DFT results

Crystal, Space group, Theory, Remark, ΔEf [eV atom⁻¹]
Mn2RhB2, "Cmmm, orthorhombic", LDA, doubtful: it includes the strain energy of another functional's geometry, -0.21
CaLaNi2As2, "P-3m1, trigonal", r2SCAN+rVV10, -, -1.06